Simulation summary

optB86b-vdW run on AuGaI4 [I-4] finished: magnetic moment per atom = 0.00 Bohr magnetons per atom
HSE06 hybrid DFT run on CuRuO4 (copper ruthenium oxide) [Pnc2] finished: site magnetic moment (max.) = 1.39 Bohr magnetons, Js = 0.00 T, E(lowest non-FM order) − E(FM) = -151 meV per magnetic atom
r2SCAN+U run on Ni2Mo3O8 (nickel molybdenum oxide) [P6_3mc] finished: crystallographic density Dx = 6.23 g/cm³, signed distance to the hull of all other phases (positive above) = 127 meV/atom
PBEsol+DMFT at 600 K with a fixed double counting, paramagnetic run on CsCl-type CoTi, double counting: fixed, bands: pbesol, kelvin: 600 finished: DMFT gap in the paramagnetic phase = 0.0 eV, DMFT mass renormalization = 1.68, DMFT Sommerfeld coefficient per mole of formula units = 10.7 mJ/(mol K²), largest persistent on-site moment along one axis in the paramagnetic DMFT solution = 0.47 Bohr magnetons, maximum DMFT instantaneous local moment √⟨m_z²⟩ = 1.62 Bohr magnetons [lab value: CoTi (Pm-3m): band gap 0 eV (a metal, no gap)]
r2SCAN+rVV10 run on Pb3TiO5 [Pmmn] finished: crystallographic density Dx = 8.62 g/cm³, signed distance to the hull of all other phases (positive above) = 13 meV/atom, cohesion energy = 5.16 eV atom⁻¹
r2SCAN meta-GGA run on 4H-SiC [P6_3mc] finished: E_f = -0.30 eV atom⁻¹ [lab value: formation enthalpy -66.6 kJ/mol (4H)]
r2SCAN meta-GGA run on L10 FeNi [P4/mmm] finished: μ_0M (r2SCAN) = 1.84 T
r2SCAN meta-GGA run on BaMo3O10 [P21/c] finished: crystallographic density Dx = 5.00 g/cm³, signed distance to the hull of all other phases (positive above) = 6 meV/atom, cohesion energy = 5.74 eV atom⁻¹
r2SCAN meta-GGA run on ThNi2Al [P63/mmc] finished: atomic volume = 17.4 A^3/atom
r2SCAN meta-GGA run on Rb2Lu4Cu4S9 (rubidium lutetium copper sulfide) [C2/m], (001) facet finished: surface energy γ = 0.50 J m-2
r2SCAN meta-GGA run on HfNbC2 [R-3m] finished: bulk elastic modulus = 280 GPa
HSE06 hybrid DFT run on Ti2Sn3O10 (titanium tin oxide) [Cmm2] finished: calculated electronic band gap = 3.59 eV
HSE06 hybrid DFT run on ordered SiTe0.5Se0.5 [R-3m] finished: calculated electronic band gap = 0.00 eV
r2SCAN+rVV10 run on Ag2InAlTe4 [I-4] finished: magnetic moment per atom = 0.00 Bohr magnetons per atom
the RPA on a reaction (on r2SCAN's orbitals) run on MnRh [Pm-3m] finished: ΔE_rxn for Mn(s) release (RPA) = 0.71 eV per Mn atom
r2SCAN meta-GGA run on Ti10Ga3Sb3 (titanium gallium antimonide) [P-62m], (10-10) facet finished: vacuum work function = 4.40 eV
r2SCAN+U run on Li3V5O10 (lithium vanadium oxide) [P1] finished: crystallographic density Dx = 4.04 g/cm³, signed distance to the hull of all other phases (positive above) = 71 meV/atom
HSE06 hybrid DFT run on KLiBaZnF6 [F-43m] finished: calculated direct gap Eg^dir = 8.29 eV, bandgap calculated with spin–orbit coupling (SOC) = 8.28 eV
r2SCAN meta-GGA run on Rb2AgAs [Cmcm] finished: crystallographic density Dx = 4.43 g/cm³, signed distance to the hull of all other phases (positive above) = -35 meV/atom, cohesion energy = 2.27 eV atom⁻¹
r2SCANh run on Zn3MoN4 (zinc molybdenum nitride) [Pmn2_1] finished: calculated direct gap Eg^dir = 3.49 eV, bandgap calculated with spin–orbit coupling (SOC) = 3.21 eV, crystallographic density Dx = 5.99 g/cm³, signed distance to the hull of all other phases (positive above) = -127 meV/atom
DFT (PBEsol) run on Ti4As3 [I-43d], (211) surface finished: surface energy γ = 1.67 J m-2
HSE06+D3 run on SnCdCu2Se3S [Cm] finished: calculated electronic band gap = 0.91 eV
r2SCAN meta-GGA run on Ti4Sn intermetallic [Imma], (121) facet finished: surface energy γ = 1.75 J m-2
r2SCAN meta-GGA run on Ti2NbSi [P42/n] finished: E_f = -0.54 eV atom⁻¹
r2SCAN+U run on A-site-ordered perovskite Sn4Cu3SrO12 finished: calculated direct gap Eg^dir = 2.14 eV
r2SCAN meta-GGA run on NbRhSb [F-43m] finished: E_f = -0.44 eV atom⁻¹
r2SCAN meta-GGA run on AlIr2O6 (aluminum iridium oxide) [P321] (remark: the magnetic order is undecided) finished: magnetic moment per atom = 0.00 Bohr magnetons per atom
DFT (PBEsol) run on TiCoBi [F-43m], (110) surface, no spin finished: surface energy γ = 1.64 J m-2
r2SCAN meta-GGA run on Ru4Pt3 intermetallic [I4/mmm] finished: calculated electronic band gap = 0.00 eV
r2SCAN meta-GGA run on TiMnPt2 intermetallic [I4/mmm], (102) facet finished: surface energy γ = 2.02 J m-2
r2SCAN+U run on BiV2O6 (bismuth vanadium oxide) [P-1] finished: E_f = -2.12 eV atom⁻¹
HSE06 hybrid DFT run on Ca2AlCrO5 [Ima2] finished: calculated direct gap Eg^dir = 4.51 eV